compound	case	method	remark	result
Langmuir–Hinshelwood step Al(CH3)2* + MoO2I2* → Al(CH3)2I* + MoO2I* on Mo(321)	-	r2SCAN+rVV10//rev-vdW-DF2	this method puts whole depositions too far uphill	ΔrE for separately adsorbed species 0.48 eV
clean Si(001) 2×1	reaction PH3(g) → PH2* + H* (dissociative adsorption; PH2 goes to the Si atom and H to the Ge atom) at neighbouring atoms of two dimers in one row (bare Si and bare Ge), 2.36 nm² cell	rev-vdW-DF2//r2SCAN+rVV10	not checked against measurements; a state with two lone dangling bonds may have a lower, spin-polarized form	reaction energy from separated reactants to product -1.33 eV
reaction CHCHC* → C2H2* + C* on Al-terminated θ-CuAl2(001)	-	rev-vdW-DF2	not checked against measurements	ΔrE for separately adsorbed species 0.53 eV
clean AlN(10-10)	reaction H2O(g) → OH* + H* (dissociative adsorption; OH goes to the Al atom and H to the N atom) at two bonded surface atoms (bare Al and bare N), 1.23 nm² cell	RPBE//r2SCAN+rVV10	not checked against measurements	reaction energy from separated reactants to product -2.59 eV
dissociation of adsorbed cyclo[CH(O)CHCH2CH2CHCH] into cyclo[CH(O)CHCH2CHCHCH]* and H* on Ir(111)	-	RPBE//rev-vdW-DF2	not checked against measurements	ΔrE for separately adsorbed species -0.56 eV
bare (111) face of rhodium	reaction MoCl5 → MoCl4* + Cl*, 0.99 nm² cell	rev-vdW-DF2//r2SCAN+rVV10	not checked against measurements; its electronic state is in doubt; r2SCAN+rVV10's magnetism here may be an artefact	ΔE_rxn (separated reactants → adsorbed products, surface annealed) -4.59 eV
the reaction NH2* + O* → NH* + OH* on Si-terminated CoSi2(111)	-	RPBE//rev-vdW-DF2	not checked against measurements	ΔrE for separately adsorbed species 0.49 eV
elementary step CH3NHCH2* → CH3NHCH* + H* on the Si-terminated (011) surface of MnP-type RhSi (axes b < a < c)	-	RPBE//rev-vdW-DF2	not checked against measurements	ΔrE for separately adsorbed species 0.19 eV
Ti(CH3CH(CH3)O)4 → Ti(CH3CH(CH3)O)3 + CH3CH(CH3)O (all species adsorbed, Al3Ti(110), Al termination)	-	rev-vdW-DF2	this method puts whole depositions too far uphill	ΔrE for separately adsorbed species 0.15 eV
reaction of adsorbed HCl with adsorbed O to form adsorbed OH and adsorbed Cl on Ni-terminated δ-Ni2Si(100) (unit cell with b < a < c)	-	rev-vdW-DF2	not checked against measurements	ΔrE for separately adsorbed species -1.19 eV
Al2SiO5 glass	reaction Si-O + HF → Si-F + H-O of one molecule with one Si-O bond, at one 1.61 Å bond picked for a low product, with the attacked Si bonded to 4 O, and the leaving O to 1 Si and 1 Al at an angle of 155° to the bond	r2SCAN on r2SCAN+rVV10 geometries	the same calculation in r2SCAN+rVV10 missed its lab check on reaction energies; a learned potential made the glass; other bonds change too; the search is unsure in glasses with a metal; the molecule splits at another bond first	ΔE_rxn (vs. free molecule + empty glass, negative = favourable) -1.03 eV
elementary step cyclo[CH(SiCl)CHCHCHCH]_ads → Cp_ads + SiCl_ads at the cobalt/silicon-terminated CoSi(100) surface	-	optB88-vdW//rev-vdW-DF2	not checked against measurements	ΔrE for separately adsorbed species 0.22 eV
dissociation step *Al(C2H5)3Br → *Al(C2H5)2Br + *C2H5 on the (111) facet of Al3Sc terminated by both Al and Sc	-	optB88-vdW//rev-vdW-DF2	this method puts whole depositions too far uphill	ΔrE for separately adsorbed species -0.53 eV
Cu(100) with 1.0 Br/nm² on the terrace	etch step *Cu + *Br → CuBr(g) (the Cu is an adatom, and takes Br from the terrace), 1.01 nm² cell	rev-vdW-DF2//r2SCAN+rVV10	not checked against measurements	reaction energy to the separated products 2.87 eV; reaction energy to the adsorbed products, before desorption 0.12 eV; desorption energy (E_des) of the gas-phase product 2.75 eV
amorphous SiO2 film surface with an areal OH density of 4.1/nm²	reaction MoF6 → MoF5* + F* at a full inhibitor layer of (dimethylamino)trimethylsilane (bound by SiMe3(NMe2) + H* → SiC3H9* + C2H7N; 2.8 per nm²), less one molecule per cell,, 1.45 nm² cell	rev-vdW-DF2//r2SCAN+rVV10	not checked against measurements; one patch of a glass that a learned potential made; the slab has a lower form	energy of the adsorbed products relative to the separated reactants -0.48 eV
Ti(NH3)F3(ads) → Ti(NH3)F2(ads) + F(ads) on TiN(100) with mixed N/Ti termination	-	RPBE//rev-vdW-DF2	this method puts whole depositions too far uphill	ΔrE for separately adsorbed species 0.45 eV